We ran hybrid DFT (HSE06) on NbO2 in I4_1/amd and found that its compression modulus is 214 GPa. When NbO2 (I41/a) is measured, the bulk modulus is 235 GPa.
We ran DFT (PBEsol) on LaO3Y in R-3 (R-3-ordered, unlike-pair fraction 56%) and found that its formation energy per atom is -3.56 eV per atom.
We ran vdW-DF2 on I4Li2Mg in Cmmm and found that its compression modulus is 20 GPa.
We ran DFT (r2SCAN) on CSn in R-3m and found that its near-Fermi-level density of states (DOS, window half-width ≈ 0.2 eV) is 0.086 states/eV per atom.